Computed values

formula & symmetry & system & functional & remark & EA [eV] & experimental value \\
\hline
RbSbF6 (11-20) & No. 148 & 15.5 Å thick layer & HSEsol & - & 3.97 & - \\
rutile TiO2 (001) & No. 136 & 7.4 Å thick layer & PW91 & - & 4.05 & TiO2 (rutile, P42/mnm): electron affinity = 4 eV (single crystal, vacuum-reduced n-type, derived using Au work function 4.9 eV, Au Schottky barrier height) \\
MgSnCS (11-20) & No. 160 & 3.8 Å thick layer & DFT (LDA) & - & 4.50 & - \\
Bi2Sb2TeSe5 & - & two-dimensional structure & DFT-HSE06 & - & 4.98 & - \\
BiSb (010) & No. 11 & 11.2 Å thick layer & DFT-PBE & - & 4.31 & - \\
Ga2Al3P2As3 (11-20) & No. 160 & 4.0 Å thick layer & DFT-PBEsol & - & 3.80 & - \\
Si3Ge2Sn & P3m1 & (11-20) surface, 6.0 Å film, hydrogen-capped & DFT (LDA) & - & 3.13 & - \\
Janus SnSSe & P3m1 & sheet, 4 layers & PBE+D3(BJ) & doubtful & 5.92 & - \\
Al3P2As (100) & No. 44 & 11.8 Å thick layer & WC & - & 4.48 & - \\
ferroelectric LiTaO3 & R3c & (11-20) surface, 7.7 Å film & r²SCAN+D3(BJ) & - & 3.76 & - \\
Al2PAs (11-20) & No. 160 & 4.0 Å thick layer & PBE+D3(BJ) & - & 3.73 & - \\
BN & F-43m & (110) surface, 3.8 Å film & RPBE & - & 5.62 & BN (cubic, F-43m): electron affinity = -0.3 eV \\